| crystal | system | theory | remark | Mg 2p3/2 core ionization energy (relative to the vacuum level of the surface with no adsorbate, calibrated using one experimental peak) [eV] |
|---|---|---|---|---|
| bare MgO(100) | surface Mg atom (bonded to 5 O, and to Cl of the adsorbate; 0.3 Å above the adsorbate-free surface's top heavy atom) beside reacted SiMe3Cl (split into C3H9Si (on O) and Cl (on Mg)), coverage 0.71 per nm² | r2SCAN ΔSCF on r2SCAN+rVV10 geometries | its lab check passed, but had no case like this; its calibration, in a metal, may not carry over; other products may be lower | 53.41 |